PBEsol gives a B19 AuTi(110) slab (Pmma) (film thickness 6.1 Å) a mean nearest-neighbour distance of 2.683 Å, a film thickness (nucleus to nucleus) of 4.711 Å and a shortest interatomic distance of 2.635 Å.

MACE-MPA-0 (machine-learned potential) gives NbO₈TaY₂ (P2) a V/N of 12.7 Å^3/atom.

rev-vdW-DF2 gives MgNSe₃ (R3̄) an electronic density of states near the Fermi level (within about 0.2 eV) of 0.166 states/eV per atom.

PBEsol predicts that a film with its surfaces parallel to the (010) planes of FeSb₂ (roughly 13 Å in thickness, outermost Sb sites occupied by As) has a net magnetic moment μ of 0.19 Bohr magnetons per atom.

PBEsol gives B2 AlRu an electronic density of states near the Fermi level (within about 0.4 eV) of 0.733 states/eV per atom.

r2SCAN predicts that an ordered Si₀.₅Sn₀.₅(112̄0) slab (P6₃mc) (H-capped slab of thickness 4.2 Å) has a calculated band gap of 2.97 eV.

PBEsol predicts that the point defect V_In[0] (site 2 of 2) in ordered In₀.₂₅Al₀.₇₅N (P3m1) (48 atoms per supercell) (remark: doubtful: the moment doesn't fit the electron count, so bands are partly filled on this k-mesh) has a cell spin magnetic moment of 2.823 μB and a largest on-site spin moment of 0.548 μB.

PBE gives HfZr2N3 (Pmmn) a formation enthalpy of -1.76 eV per atom.

LDA predicts that a (110) film of NiZn (about 12 Å thick, with Ag for the outermost Zn) (remark: doubtful) has an electronic density of states near the Fermi level (within about 0.2 eV) of 0.554 states/eV per atom.

r2SCAN gives a Cd₂SSe₂Zn(100) slab (I4̄m2) (film thickness 8.4 Å) a surface energy of 0.40 J m-2.

PBEsol predicts that a L12 Fe₃Pt(111) slab (film thickness 10.6 Å) has a mean nearest-neighbour distance of 2.576 Å, a film thickness (nucleus to nucleus) of 8.504 Å and a shortest interatomic distance of 2.548 Å.

PBEsol gives Zn substituting for Hg in LaHg (P4/mmm) (under +3% of biaxial strain in the (001) plane, 1 in 16) a substitution energy of 0.63 eV.

r2SCAN predicts that a monoclinic NbTe₂(010) slab (C2/m) (film thickness 5.5 Å) (remark: doubtful: it includes the strain energy of another functional's geometry) has a surface energy of 0.46 J m-2.

GFN1-xTB (tight binding) gives CSi₆Sn (Pm) an excess enthalpy over a mechanical mixture of P3m1 SnSi₃ and P3m1 CSi₃ of -40.42 meV/atom.

MACE-MPA-0+D3(BJ) (machine-learned potential) gives Ga₂In₂STe₃ (R3m) a V/N of 29.4 Å^3/atom.

PET-OMat-S+D3(BJ) (machine-learned potential) gives BiSSbTe₂ (C2/m) a formation enthalpy of -0.27 eV per atom.

r2SCAN gives a Cd₅HgSe₃Te₃(010) slab (Cm) (film thickness 13.4 Å) a CBM depth below vacuum of 4.33 eV.

PBE gives a La₂LuO₆Y(112̄0) slab (P3m1) (film thickness 3.8 Å) a mean nearest-neighbour distance of 2.165 Å, a film thickness (nucleus to nucleus) of 2.256 Å and a shortest interatomic distance of 2.081 Å.

PBEsol predicts that As₃In₅PSb (R3m) has a lowest optical-branch frequency at the BZ center (negative for an imaginary mode) of 26.06 cm^-1.

LDA predicts that Pb₅SiSn₂ (Pm) has an electronic density of states near the Fermi level (within about 0.4 eV) of 0.167 states/eV per atom and an excess enthalpy over a mechanical mixture of R3m SnSi₃ and R3m SnPb₃ of 68.61 meV/atom.

PET-OMAD-S (machine-learned potential) predicts that the point defect Tl_Sn (next to 4 Ge) in GeSiSn (P3m1) (1 of 8 replaced) has a substitution energy of 0.82 eV.

PBE+D3(BJ) gives BiSbSe₂Te (R3̄m) a cell parameter a of 4.172 Å, a lattice constant c of 57.49 Å, a mass density of 7.087 g/cm³, a mean nearest-neighbour distance of 2.907 Å and a mean layer spacing of 9.581 Å.

PBE predicts that an AlRu₂Ta(110) slab (P4/mmm) (film thickness 6.6 Å) has a surface energy of 2.42 J m-2.

r2SCAN+rVV10 predicts that a rock salt HRb(110) slab (film thickness 12.6 Å) (remark: doubtful: it includes the strain energy of another functional's geometry) has a surface energy of 0.34 J m-2.

PW91 gives a H-BLaO₃(010) slab (film thickness 10.3 Å) a CBM depth below vacuum of 2.59 eV.

PBE predicts that Au substituting for Zn in ZnSnAs2 (P-4m2) (1 in 8) has a cell parameter a of 4.223 Å, a lattice constant c of 5.920 Å, a ⟨d⟩ from the doped site to its 4 NNs of 2.528 Å and a volume change per atom of 0.572 %.

GW (G0W0 from PBEsol) gives rock salt HLi a calculated band gap of 4.65 eV.

AM05 predicts that corundum-type O₃V₂ (R3̄c) has a largest on-site spin moment of 1.036 μB. As measured, O3V2 (R-3c) has an ordered moment of 1.2 μB (for V).

PET-MAD-S 1.6 (machine-learned potential) gives a neutral Al vacancy in HfNbAlC (P-3m1) (32-atom cell, from the pure elements) an E_f of 3.00 eV.

r2SCAN predicts that the (10-10) surface of HfZr2CN2 (P-3m1) (5.6 Å film) has a work function φ of 3.55 eV.

PBEsol predicts that CGeSi₄ (Imm2) has an electronic density of states near the Fermi level (within about 0.2 eV) of 0.053 states/eV per atom.

LDA gives an Al₂GaN₄Y(010) slab (C2/m) (film thickness 4.6 Å) (remark: doubtful: it includes the strain energy of another functional's geometry) a surface energy of 2.65 J m-2.